Calculated properties

Crystal & Symmetry & System & Theory & Remark & Result \\
\hline
Hg5Se2Te3 & R3m & +2% biaxial strain in the (001) plane & PBEsol & - & E(ε) − E(0) 5.979 meV atom⁻¹; average in-plane stress (tensile positive) 1.424 GPa \\
SnGe3 & P63mc & +3% uniaxial strain along [0001], other dimensions held & PET-OMat-S (machine-learned potential) & - & E(ε) − E(0) 7.351 meV atom⁻¹; axial stress under uniaxial loading (tensile positive) 2.874 GPa \\
Ca3 F8 Pb1 & Cmmm, #65 & +3% biaxial strain in the (001) plane, other dimensions held & PET-MAD-S 1.6 (machine-learned potential) & - & E(ε) − E(0) 13.90 meV atom⁻¹; average in-plane stress (tensile positive) 4.826 GPa \\
Ag1 Li1 Nb2 O6 & R32, #155 & +2% uniaxial strain along [0001] & PBE & - & E(ε) − E(0) 2.489 meV atom⁻¹; axial stress under uniaxial loading (tensile positive) 3.397 GPa \\
Al1 Zn1 & R-3m, #166 & +2% biaxial strain in the (0001) plane & PET-OMAD-S (machine-learned potential) & - & E(ε) − E(0) 1.703 meV atom⁻¹; average in-plane stress (tensile positive) 0.701 GPa \\
Al2NP & P3m1 & -4.5% biaxial strain in the (0001) plane, other dimensions held & optB88-vdW & - & E(ε) − E(0) 55.75 meV atom⁻¹; average in-plane stress (tensile positive) -14.12 GPa \\
ScZnInO4 & R3m & +3% biaxial strain in the (0001) plane & SevenNet-l3i5 (machine-learned potential) & - & E(ε) − E(0) 18.85 meV atom⁻¹; average in-plane stress (tensile positive) 7.251 GPa \\
Cd3 Se4 Zn1 & Cm, #8 & +2% biaxial strain in the (010) plane, other dimensions held & SevenNet-0 (machine-learned potential) & - & E(ε) − E(0) 7.133 meV atom⁻¹; average in-plane stress (tensile positive) 1.945 GPa \\
Fe2 Mn1 Ni3 & P2/m, #10 & +3% biaxial strain in the (001) plane & MACE-MPA-0 (machine-learned potential) & - & E(ε) − E(0) 20.52 meV atom⁻¹; average in-plane stress (tensile positive) 8.778 GPa \\
gray selenium & - & -0.75% uniaxial strain along [11-20] & r²SCAN+D3(BJ) & - & E(ε) − E(0) 0.079 meV atom⁻¹; axial stress under uniaxial loading (tensile positive) -0.088 GPa \\
Mg1 O2 Zn1 & P3m1, #156 & -2% biaxial strain in the (10-10) plane & rigid-ion Morse (force field) & - & E(ε) − E(0) 3.770 meV atom⁻¹; average in-plane stress (tensile positive) -2.491 GPa \\
PbZnSe2 & - & sheet, +1.5% biaxial strain in its plane & PBE & - & E(ε) − E(0) 3.471 meV atom⁻¹; mean in-plane 2D stress (positive = tensile) 1.062 N/m \\
Mo3P & I-42m & -0.75% uniaxial strain along [001] & PBE & doubtful: it includes the strain energy of another functional's geometry & E(ε) − E(0) 3.331 meV atom⁻¹ \\
wurtzite magnesium selenide & P6_3mc, #186 & +3% biaxial strain in the (11-20) plane & PBEsol & - & E(ε) − E(0) 9.466 meV atom⁻¹; average in-plane stress (tensile positive) 2.076 GPa \\
MgAl2S2Se2 & I41md & +2.4% biaxial strain in the (001) plane & PET-OMAD-S (machine-learned potential) & - & E(ε) − E(0) 4.782 meV atom⁻¹; average in-plane stress (tensile positive) 1.515 GPa \\
KTaO3 (KTO) & Pm-3m, #221 & -2% biaxial strain in the (001) plane & rSCAN & - & E(ε) − E(0) 18.24 meV atom⁻¹; average in-plane stress (tensile positive) -11.67 GPa \\